Si(001)-(2×1) surface terminated with hydrogen except at the reaction site, band of the Si-Cl stretch of Cl bonded to Si (mixed with the motion of the slab's own bonds; one mode per cell) at the reacting site before the step Cl* + H* → HCl(g) (with both atoms from the first of two neighbouring top atoms that aren't dimerised (SiH-Cl and SiH-H); each site atom also has an outer H), simulation cell of 2.4 nm² / rev-vdW-DF2 (remark: not checked against measurements) / per-cell infrared absorption intensity for light polarized normal to the surface 23 km/mol
pristine Cu(111), band of the in-plane vibration of H bonded to three Cu (the lower in wavenumber of 2 such; one mode per cell) at the reacting site after the step aniline → NHPh* + H* (aniline dissociates at a bond to H), simulation cell of 0.9 nm² / rev-vdW-DF2 (remark: not checked against measurements; the product may have lower forms) / per-cell infrared absorption intensity for light polarized normal to the surface 0.1 km/mol
clean Si0.75Ge0.25(001)-2×1, band of the antisymmetric Si-H stretch of SiH2 bonded to Si (one mode per cell) at the reacting site after the step Si2H6(g) → Si2H5* + H* (at the two atoms of one dimer (bare Si and bare Si)), simulation cell of 2.4 nm² / r²SCAN+rVV10 (remark: not checked against measurements; this method's intensities are noisy on Si and Ge, and weak ones by twofold or more; the product may have lower forms) / per-cell infrared absorption intensity for light polarized normal to the surface 41 km/mol
hydroxylated (0001) surface of α-Al₂O₃ at a bridging OH coverage of 15.3 nm⁻², band of the bend of OH bonded to two Al (one mode per cell) at the reacting site before the step O-MoF5* + H2O → O-MoF4(OH)* + HF (earlier: MoF6 binds at O-H and loses F as HF), simulation cell of 1.4 nm² / r²SCAN+rVV10 (remark: not checked against measurements; less sure, as it couples to atoms that were held) / per-cell infrared absorption intensity for light polarized normal to the surface 0.3 km/mol
β-Si₃N₄(0001) functionalized with NH₂ at 6.0/nm² and NH at 6.0/nm², band of the Si-C stretch of CH2 bonded to C and Si (mixed with the skeletal bend at Si bonded to C, two Cl and N; 2 modes per cell) at the reacting site after the step N-H* + Si(nPr)Cl3 → N-Si(nPr)Cl2* + HCl, simulation cell of 1.5 nm² / DFT (PBEsol) (remark: not checked against measurements; the product may have lower forms) / per-cell infrared absorption intensity for light polarized normal to the surface 0.2 km/mol
pristine Ru(0001), band of the in-plane vibration of H bonded to three Ru (the higher in wavenumber of 2 such; one mode per cell) at the reacting site before the step Et* + H* → C2H6 (earlier: C2H6 dissociates at a bond to H), simulation cell of 1.0 nm² / rev-vdW-DF2 (remark: not checked against measurements) / per-cell infrared absorption intensity for light polarized normal to the surface 0.0 km/mol
AlN(10-10) with 1 ML NH₂ atop surface Al and 1 ML H atop surface N (one per site), band of the antisymmetric N-H stretch of weakly hydrogen-bonded NH2 bonded to Al (4 modes per cell) at the reacting site after the step N-H* + MoO2Cl2 → N-MoO2Cl* + HCl, simulation cell of 0.9 nm² / rev-vdW-DF2 (remark: not checked against measurements; the product may have lower forms) / per-cell infrared absorption intensity for light polarized normal to the surface 6.7 km/mol
dimerized Ge(100) slab (2×1 reconstruction, one terminal H per dimer atom), band of the wag of CH2 bonded to C and N (mixed with the umbrella of CH3 bonded to C; 3 modes per cell) at the reacting site after the step Ge-H* + Hf(NEtMe)4 → Ge-Hf(NEtMe)3* + HNEtMe, simulation cell of 1.3 nm² / DFT (PBEsol) (remark: not checked against measurements; the product may have lower forms) / per-cell infrared absorption intensity for light polarized normal to the surface 3.7 km/mol